Computed values

With r2SCAN+D4, we obtain for Al3GaS2Se4 (space group Cm) a hole effective mass (harmonic mean over directions) of 0.507 m_0.

With DFT-r2SCAN, we obtain for CaLi₂SiSTe₃ (space group Cm) a hole effective mass (harmonic mean over directions) of 0.621 m_0.